Computed values

Task: estimate the DFT (r2SCAN) result for a neutral Se vacancy (site 1 of 4) in Nb4GeSe8 (space group P-1) (26-atom cell, from the pure elements) (remark: doubtful: it includes the strain energy of another functional's geometry).
Answer: formation energy 3.1 eV

Q: What does SevenNet-0 (machine-learned potential) give for a neutral missing La atom ($\mathrm{V_{La}}$) (next to 1 As, 2 S and 3 Te) in La$_8$AsTe$_4$S$_3$ (space group R$\bar{3}$m) (32-atom supercell, referenced to the pure elements)?
A: The formation energy is 1.8 eV.

Q: What does DFT (r2SCAN) give for neutral interstitial H ($\mathrm{H_{i}}$) in Fr$_3$Cu$_3$As$_2$ (space group R$\bar{3}$m) (32-atom supercell, referenced to the pure elements) (remark: doubtful)?
A: The formation energy is 1.3 eV.

Q: What does r2SCAN+SOC give for a neutral missing Si atom ($\mathrm{V_{Si}}$) (site 2 of 3) in NbTi$_2$Si$_3$C$_6$ (space group P3m1) (48-atom supercell, referenced to the pure elements)?
A: The formation energy is 4.5 eV.

Task: estimate the SG4 result for a neutral missing Ge atom ($\mathrm{V_{Ge}}$) (site 2 of 4) in ordered Sn$_{0.125}$Ge$_{0.875}$ (space group P$\bar{4}$m2) (32-atom supercell, Ge-rich conditions) (remark: doubtful: it includes the strain energy of another functional's geometry).
Answer: formation energy 1.5 eV

Q: What does OFR2 give for a neutral Pd vacancy in PdCuZn2 (space group P4/mmm) (32-atom cell, from the pure elements) (remark: doubtful: it includes the strain energy of another functional's geometry)?
A: The formation energy is 1.6 eV.

Task: estimate the MACE-MPA-0 (machine-learned potential) result for a neutral Ti vacancy (next to 8 Fe) in Ti3MnFe2 (space group P4/mmm) (24-atom cell, from the pure elements).
Answer: formation energy 4.2 eV

Task: estimate the DFT (PBEsol) result for a neutral As vacancy (site 1 of 2) in In5N2PAs2 (space group Cm) (30-atom cell, from the pure elements).
Answer: formation energy 0.7 eV

Q: What does PET-MAD-S 1.6 (machine-learned potential) give for a neutral P-on-As antisite ($\mathrm{P_{As}}$) (site 4 of 4) in InGa$_6$P$_3$As$_4$ (space group P1) (28-atom supercell, referenced to the pure elements)?
A: The formation energy is -0.1 eV.

Task: estimate the PET-OMat-S (machine-learned potential) result for a neutral In-on-Al antisite ($\mathrm{In_{Al}}$) (site 3 of 4) in ordered In$_{0.2}$Al$_{0.8}$P$_{0.8}$As$_{0.2}$ (space group Imm2) (30-atom supercell, referenced to the pure elements).
Answer: formation energy 0.8 eV

Task: estimate the AM05 result for a neutral missing C atom ($\mathrm{V_{C}}$) (site 2 of 2) in ordered Si$_{3.5}$Ge$_{1.5}$C$_2$ (space group R3) (42-atom supercell, referenced to the pure elements) (remark: doubtful: it includes the strain energy of another functional's geometry).
Answer: formation energy 1.3 eV

Q: What does hybrid DFT (HSE06) give for a neutral Si-on-Sc antisite ($\mathrm{Si_{Sc}}$) in Sc$_3$Si$_5$ (space group P31m) (24-atom supercell, Sc-rich conditions) (remark: doubtful: it includes the strain energy of another functional's geometry)?
A: The formation energy is 4.8 eV.

Task: estimate the DFT (r2SCAN) result for a neutral La-on-Ca antisite ($\mathrm{La_{Ca}}$) in CaLa$_2$Zn (space group P4/mmm) (32-atom supercell, referenced to the pure elements).
Answer: formation energy 0.2 eV

Task: estimate the BEEF-vdW result for a neutral missing P atom ($\mathrm{V_{P}}$) in BaZn$_3$P$_3$ (space group Pm$\bar{3}$n) (28-atom supercell, referenced to the pure elements) (remark: doubtful: it includes the strain energy of another functional's geometry).
Answer: formation energy 0.9 eV

Q: What does TM give for a neutral Ca-on-Ba antisite in BaCaCuAl (space group R3m) (28-atom cell, from the pure elements) (remark: doubtful: it includes the strain energy of another functional's geometry)?
A: The formation energy is 0.0 eV.

Task: estimate the optB88-vdW result for neutral interstitial O ($\mathrm{O_{i}}$) in Nb$_{15}$In (space group Pm$\bar{3}$m) (32-atom supercell, In-rich conditions) (remark: doubtful: it includes the strain energy of another functional's geometry).
Answer: formation energy -3.7 eV

Task: estimate the hybrid DFT (HSE06) result for a neutral Se-on-As antisite ($\mathrm{Se_{As}}$) in Ba$_4$AsSe$_2$ (space group P2$_1$/m) (28-atom supercell, referenced to the pure elements) (remark: doubtful: it includes the strain energy of another functional's geometry).
Answer: formation energy -0.9 eV

Task: estimate the DFT (PBEsol) result for a neutral missing Al atom ($\mathrm{V_{Al}}$) in Co$_2$AlGe (space group P4/mmm) (32-atom supercell, referenced to the pure elements).
Answer: formation energy 1.8 eV

Q: What does DFT (r2SCAN) give for a neutral Pd vacancy (site 1 of 3) in ScPd5In4 (space group P4/mmm) (40-atom cell, from the pure elements)?
A: The formation energy is 0.9 eV.

Task: estimate the hybrid DFT (HSE06) result for a neutral Pt-on-Ga antisite ($\mathrm{Pt_{Ga}}$) in BaPt$_2$Ga$_2$ (space group I4/mmm) (25-atom supercell, referenced to the pure elements) (remark: doubtful: it includes the strain energy of another functional's geometry).
Answer: formation energy 0.8 eV

Task: estimate the SevenNet-0 (machine-learned potential) result for a neutral Te vacancy in VTe4 (space group Cccm) (30-atom cell, V-rich).
Answer: formation energy -0.3 eV

Q: What does DFT (r2SCAN) give for a neutral Hg interstitial in Hg4S3Se (space group P3m1) (48-atom cell, from the pure elements) (remark: doubtful: it includes the strain energy of another functional's geometry)?
A: The formation energy is 1.8 eV.

Q: What does DFT (PBEsol) give for a neutral Al-on-Ir antisite (next to 4 Al and 8 Ir) in Ir6InAl (space group P4/mmm) (32-atom cell, from the pure elements)?
A: The formation energy is -1.3 eV.

Q: What does DFT (r2SCAN) give for a neutral native Ni interstitial ($\mathrm{Ni_{i}}$) in CsNiC$_2$N$_2$Cl (space group I4/mmm) (28-atom supercell, referenced to the pure elements)?
A: The formation energy is 2.0 eV.

Q: What does DFT (PBEsol) give for a neutral O vacancy (next to 1 Ta and 2 V) in VTaO4 (space group P2/c) (24-atom cell, from the pure elements)?
A: The formation energy is 5.8 eV.

Q: What does DFT (PBEsol) give for a neutral missing Zn atom ($\mathrm{V_{Zn}}$) in HfRh$_2$Zn (space group P4/mmm) (32-atom supercell, referenced to the pure elements)?
A: The formation energy is 2.4 eV.

Q: What does MS0 give for neutral interstitial H ($\mathrm{H_{i}}$) in TiTa$_2$VSi$_8$ (space group C2) (36-atom supercell, referenced to the pure elements) (remark: doubtful: it includes the strain energy of another functional's geometry)?
A: The formation energy is 1.4 eV.

Q: What does DFT (PBEsol) give for a neutral Ca interstitial in BaCa3Se4 (space group P63/mmc) (48-atom cell, from the pure elements) (remark: doubtful)?
A: The formation energy is 2.8 eV.

Task: estimate the r2SCAN+rVV10 result for a neutral Fe vacancy (site 3 of 6) in MnFe14Ga (space group Cmmm) (32-atom cell, from the pure elements) (remark: doubtful: it includes the strain energy of another functional's geometry).
Answer: formation energy 1.6 eV

Task: estimate the rev-vdW-DF2 result for a neutral missing Se atom ($\mathrm{V_{Se}}$) (site 2 of 3) in ordered HfS$_{0.5}$Se$_{1.5}$ (space group P3m1) (24-atom supercell, referenced to the pure elements).
Answer: formation energy 3.7 eV

Task: estimate the optB88-vdW result for a neutral La-on-Y antisite ($\mathrm{La_{Y}}$) in Mg$_5$LaY$_2$ (space group I4/mmm) (40-atom supercell, referenced to the pure elements) (remark: doubtful: it includes the strain energy of another functional's geometry).
Answer: formation energy 0.0 eV

Task: estimate the DFT (r2SCAN) result for a neutral Sr-on-Al antisite (site 1 of 3) in SrZn2Al6 (space group P4/mmm) (36-atom cell, from the pure elements).
Answer: formation energy 1.1 eV